With r2SCAN meta-GGA, we obtain for the coincidence interface of Pnma NiSi(010) with two sheets of graphene (matched at 4:21 surface cells, rotated by 12.6°, graphene strained by 2.4% and 1%) (remark: this method missed its lab check; an idealized interface; a lower structure may exist) a work of adhesion of 0.09 J/m² and a work of separation (each face keeping its interfacial atoms) of 0.08 J/m².